First-principles data

crystal	space group	theory	V/N [A^3/atom]
AuRhSe2	R-3m, rhombohedral	vdW-DF-C09	22.0
TaMo5Rh2	P-4m2, tetragonal	r²SCAN	15.5